Calculated properties

At the PET-OMat-S (machine-learned potential) level, Rb2LiMoF6 in Fm-3m shows a volume of 15 A^3/atom.

According to PET-MAD-S 1.6+D3(BJ) (machine-learned potential), Bi3AsSe3Te3 in R3m (remark: without LO-TO splitting) has a highest Γ-point phonon frequency of 198 cm⁻¹.

At the PBEsol level, Cu4Ti3 in I4/mmm ((001) plane strained biaxially by +1%) shows a magnetic moment per atom of 0.0 μB/atom.

At the r²SCAN+rVV10 level, MgPt2Ni in C2/m shows a density of states within about 0.4 eV of the Fermi energy of 0.645 states/eV per atom, a spin polarization P close to the Fermi level of -39.94 % and a maximum site-projected spin moment of 0.835 μB.

At the SevenNet-l3i5 (machine-learned potential) level, Pb2Sn3HgSe6 in Cm (on the lattice of Pb2Sn3HgS6) shows a lowest zone-centre optic mode frequency (negative when imaginary) of 25.61 cm⁻¹.

According to PBEsol+SOC, full-Heusler SnPd2Sc (uniaxial strain ∥ [001]: +2%) has a calculated band gap of 0.0 eV. Measurements on unstrained SnPd2Sc (BiF3 type, Fm-3m) find a band gap of 0 eV (a metal, no gap).

According to MACE-MPA-0 (machine-learned potential), γ-FeSi2 ((111) plane strained biaxially by +1%) has a ΔE vs. the undeformed cell of 1.678 meV/atom and a mean in-plane stress σ_∥ (positive = tensile) of 2.071 GPa.

At the r2SCAN level, Pt6VTa in Cmmm ((001) plane strained biaxially by +0.8%) (remark: without LO-TO splitting) shows a highest Γ-point phonon frequency of 190 cm⁻¹.